| crystal | symmetry | system | method | remark | heat of formation [eV atom⁻¹] |
|---|---|---|---|---|---|
| IrCo2Ni2 | P4/m | superlattice, 1/1 stacking | SevenNet-l3i5 (machine-learned potential) | - | 0.00 |
| BaTaO3 | Pm-3m | - | rSCAN | doubtful: it includes the strain energy of another functional's geometry | -3.18 |
| HfZrAl3 | C2 | 4 + 4 superlattice | BEEF-vdW | - | -0.48 |
| MgZnC3 | P2/c | 2 + 2 superlattice | DFT-PBEsol | - | 0.43 |
| MgZn3Hg2S2Se4 | Cm | - | revTPSS | doubtful: it includes the strain energy of another functional's geometry | -0.59 |
| Pd4Ag2AlGa | Pmmm | superlattice, 2/2 stacking | SG4 | doubtful: it includes the strain energy of another functional's geometry | -0.53 |
| MgP2 | I4_122 | - | DFT-PBEsol | - | -0.38 |
| LaPrS2Cl2 | P4mm | superlattice, 1/1 stacking | DFT-r2SCAN | doubtful: the cell isn't fully relaxed | -2.53 |
| BaPtSnGe2 | I4mm | - | DFT-r2SCAN | - | -0.68 |
| CuPN2 | I-42d | - | DFT-HSE06 | doubtful: two programs disagree under PBEsol | -0.33 |
| Ba3PtAu8 | R-3m | - | PET-OMat-S (machine-learned potential) | - | -0.52 |
| BaCaPb | Pnma | - | MS2 | doubtful: it includes the strain energy of another functional's geometry | -0.61 |